{"formula": "K4MgMo3O12", "sg": "P-1, #2", "xc": "a photodiode's simulation (drift-diffusion, with HSE06's gap and AMSET on r²SCAN's bands)", "η × f_3dB [GHz]": 0.00, "quantum efficiency under 213 nm illumination [%]": 0.00}
{"formula": "ZnIn2GeN4", "sg": "I-42m", "xc": "a photodiode's simulation (drift-diffusion, with HSE06's gap and carriers and r²SCAN's spectrum)", "η × f_3dB [GHz]": 0.00, "quantum efficiency under 980 nm illumination [%]": 0.00}
{"formula": "Ag2BeSiSe4", "sg": "I-4", "xc": "a photodiode's simulation (drift-diffusion, with HSE06's gap and carriers and r²SCAN's spectrum)", "η × f_3dB [GHz]": 0.00}
{"formula": "K4Au6S5", "sg": "P-62c", "xc": "a photodiode's simulation (drift-diffusion, with HSE06's gap and carriers and r²SCAN+rVV10's spectrum)", "η × f_3dB [GHz]": 0.00, "quantum efficiency under 850 nm illumination [%]": 0.00}
{"formula": "CdMg2Se3", "sg": "Cc, #9", "xc": "a photodiode's simulation (drift-diffusion, with HSE06's gap and AMSET on r²SCAN's bands)", "η × f_3dB [GHz]": 0.00, "quantum efficiency under 470 nm illumination [%]": 0.00}
{"formula": "P6Sb4Se18", "sg": "P21/c, #14", "xc": "a photodiode's simulation (drift-diffusion, with HSE06's gap and AMSET on r²SCAN's bands)", "η × f_3dB [GHz]": 0.00}
{"formula": "AlNOZn", "sg": "Pmc21, #26", "xc": "a photodiode's simulation (drift-diffusion, with HSE06's gap and AMSET on r²SCAN's bands)", "η × f_3dB [GHz]": 0.00, "quantum efficiency under 355 nm illumination [%]": 0.00}
{"formula": "BaF2O7Si2Y2", "sg": "P-1, #2", "xc": "a photodiode's simulation (drift-diffusion, with HSE06's gap and AMSET on r²SCAN's bands)", "η × f_3dB [GHz]": 0.00, "quantum efficiency under 193 nm illumination [%]": 0.00}
{"formula": "Au2BaGeS4", "sg": "I222, #23", "xc": "a photodiode's simulation (drift-diffusion, with HSE06's gap and carriers and r²SCAN+rVV10's spectrum)", "η × f_3dB [GHz]": 0.00, "quantum efficiency under 850 nm illumination [%]": 0.00}
{"formula": "O9S2Sb2", "sg": "P41212, #92", "xc": "a photodiode's simulation (drift-diffusion, with HSE06's gap and AMSET on r²SCAN's bands)", "η × f_3dB [GHz]": 0.00, "quantum efficiency under 248 nm illumination [%]": 0.00}
{"formula": "As2O9S2", "sg": "P21/c, #14", "xc": "a photodiode's simulation (drift-diffusion, with HSE06's gap and AMSET on r²SCAN's bands)", "η × f_3dB [GHz]": 0.00, "quantum efficiency under 248 nm illumination [%]": 0.00}
{"formula": "24R-silicon carbide", "xc": "a photodiode's simulation (drift-diffusion, with HSE06's gap and AMSET on r²SCAN's bands)", "η × f_3dB [GHz]": 0.00, "quantum efficiency under 670 nm illumination [%]": 0.00}
{"formula": "AsS2", "sg": "P21, #4", "xc": "a photodiode's simulation (drift-diffusion, with HSE06's gap and AMSET on r²SCAN's bands)", "η × f_3dB [GHz]": 0.00}
{"formula": "CdClS2Sb", "sg": "Pnma, #62", "xc": "a photodiode's simulation (drift-diffusion, with HSE06's gap and carriers and r²SCAN+rVV10's spectrum)", "η × f_3dB [GHz]": 0.00}
{"formula": "BaCuScS3", "sg": "Cmcm", "xc": "a photodiode's simulation (drift-diffusion, with HSE06's gap and AMSET on r²SCAN's bands)", "η × f_3dB [GHz]": 0.00}
{"formula": "Cd4S5Zn", "sg": "R3m, #160", "xc": "a photodiode's simulation (drift-diffusion, with HSE06's gap and carriers and r²SCAN's spectrum)", "η × f_3dB [GHz]": 0.00, "quantum efficiency under 850 nm illumination [%]": 0.00}